formula	symmetry	case	theory	remark	result
HCOOH adsorbed on Cl-terminated Si(100)-(2×1) with one Cl per dimer atom	-	0.85 intact molecules per nm²	ωB97M-V//r2SCAN+rVV10	not checked against measurements; at best metastable, as a reacted form is lower in r2SCAN+rVV10	E_ads (negative for stable adsorption) -0.22 eV
Ru	Fm-3m	Mo on Ru's site at the intrinsic stacking fault on (111), relative to its site in the bulk	PBEsol on rescaled r2SCAN geometries (VASP)	not checked against measurements	E_seg (hexagonal stacking, 1.1 Å from the fault midplane) -0.010 eV; segregation energy in a cubic-stacked layer 3.2 Å from the fault centre -0.001 eV; segregation energy in a cubic-stacked layer 5.4 Å from the fault centre -0.013 eV
the reaction BHCl2* → BCl2* + H* on Co(0001)	-	-	rev-vdW-DF2	this method missed its lab check	energy barrier for the surface reaction from the adsorbed initial state 0.27 eV; ETS − E(gas-phase reactant) -1.39 eV
a-InGaZnO (In:Ga:Zn = 1:3:2)	-	Ga atom (with a share of the trapped electrons; neighbours O at 1.83, 1.97 and 2.02 Å; nearest metal In at 2.64 Å; 2.2 Å from the defect) at an O vacancy holding one H (charge -1; as H on metal; the missing O was bonded to 1 In and 3 Ga; nearest metals Ga at 1.8 Å, Ga at 2.2 Å, In at 2.2 Å, Ga at 2.4 Å and Ga at 3.0 Å)	r2SCAN ΔSCF	not checked against measurements; a learned potential made the glass; metals trap two of the electrons, and in HSE06 such forms are almost never as stable as charge +1; includes a lasting rearrangement of the glass; without the cell's charged background, about 0.2 eV higher per unit of positive charge	Ga 2p XPS binding energy shift vs. the mean over Ga atoms in the defect-free film -0.41 eV
wurtzite-type AlN containing Hf at 6.25% of cation sites and charge-balancing cation vacancies at 2.08% of cation sites	-	(0001) film, 0% biaxial strain, one Al₄₄Hf₃N₄₈ SQS	r2SCAN+rVV10	-	mass density ρ 3.889 g/cm³; effective frequency of polar phonons polarized perpendicular to c 649 cm-1; effective frequency of polar phonons polarized along c 581 cm-1
phosphosilicate glass (PSG) with P:Si = 1:8 (Si₃₂P₄O₇₄ model)	-	one NH3 molecule, diffusion bottleneck of a single cell, ring with 8 Si, 1 P and 9 O, center 1.62 Å from the nearest atom of the guest-free host, shortest contact d(N–Si) = 1.88 Å	PBE0-D3(BJ) on r2SCAN+rVV10 geometries	not checked against measurements; the glass is a bond-switching model; a lower path may be missing	bottleneck energy of the easiest permeation path through the glass, relative to the permeant in vacuum 0.36 eV; diffusion barrier (highest point on the lowest-barrier path through the glass, relative to the lowest-energy site) 1.09 eV
perovskite cell of 8 SrTiO₃ units with 4 of its titanium atoms replaced by tin	-	one quasi-random cell, stress-free, space group Cc	r2SCAN+rVV10	not checked against measurements	Ti effective coordination number 5.8; max. Ti displacement from ideal site 0.09 Å; ⟨Sn–X⟩ bond length 2.040 Å; smallest nearest-neighbor distance around Sn 2.017 Å; Sn effective coordination number 6; max. Sn displacement from ideal site 0.02 Å
overlayer of NH₂ on Si-terminated TaSi₂(101̄2)	-	periodic surface cell of 1.53 square nanometres	RPBE//rev-vdW-DF2	not checked against measurements	average formation energy per adsorbate at a coverage of 0.7 nm⁻², relative to gas-phase NH₃ and H₂ -0.74 eV; average formation energy per adsorbate at a coverage of 2.0 nm⁻², relative to gas-phase NH₃ and H₂ -0.70 eV; average formation energy per adsorbate at a coverage of 3.9 nm⁻², relative to gas-phase NH₃ and H₂ -0.51 eV
gas-phase dissociative electron attachment e⁻ + GaH2(OMe) → GaH2⁻ + OCH3	-	-	B2GP-PLYP-D3(BJ)//ωB97X-D3(BJ)	not checked against measurements	0 K thermochemical limit for the reaction 3.00 eV
a-InGaZnO₄ obtained at a quenching rate of 270 K ps⁻¹	-	O atom (bonded to 2 Ga and 2 Zn at 1.89 to 2.15 Å), defect-free, melt-quenched sample 7	r2SCAN with semicore states	such values missed their lab check; a learned potential made the glass	C_Q (e²qQ/h) of ¹⁷O -2.41 MHz
an isolated pair of neutral K and Se atoms	-	lowest electronic state found, positive if the Se end is positive	scalar-relativistic r2SCAN	-	electric dipole moment at an internuclear distance of 1.8 Å -5.12 D; electric dipole moment at an internuclear distance of 2 Å -6.48 D; electric dipole moment at an internuclear distance of 2.2 Å -7.37 D; electric dipole moment at an internuclear distance of 2.4 Å -8.24 D
monoclinic ZrO2	P21/c	interstitial O, in its lowest form at each charge	DD-r2SCAN	not checked against measurements	minimum eigenvalue of the elastic dipole tensor P(q = +2), electron chemical potential at the VBM (positive for a defect that expands the host) 1.4 eV; middle eigenvalue of the elastic dipole tensor, charge state +2, EF at the valence band maximum (positive for lattice expansion) 6.2 eV; P_max(q = +2, EF = E_VBM), largest eigenvalue of the elastic dipole tensor (positive = expansion) 9.9 eV
isolated neutral Ne–Cl atom pair	-	pair energy minus the sum of the isolated-atom energies, lowest state found	scalar-relativistic ωB97M-V	not checked against measurements	interatomic potential at 2.6 Å 0.051 eV; interatomic potential at 2.8 Å 0.011 eV
gaseous MnS⁺	-	quintet, cation of: manganese monosulfide	ωB97M-V//ωB97X-D3(BJ)	spin-contaminated	electronic energy of the S = 3 state relative to the S = 2 state 0.33 eV
an O vacancy near the interface of Al2O3 on Al0.25Ga0.75N(0001)	-	0.8 Å into the amorphous Al2O3 from interface 1, the Ga face, (0001), of Al0.25Ga0.75N against Al2O3, total charge 0, reaction: the O vacancy + H2 → 2 H on its cations	DFT (r2SCAN)	one path at one site in one model; an end point may not be fully relaxed; the path dips below its end; the products have a lower arrangement; not checked against measurements	energy of the final state relative to the initial state -0.30 eV
adsorbed CH₃CH₂CHCH₂ on Ir(211)	-	-	RPBE//rev-vdW-DF2	the same calculation in rev-vdW-DF2 missed its lab check	adsorption energy (negative values indicate binding) -1.02 eV; reaction energy of formation from gaseous CH₄ and gaseous H₂ 2.81 eV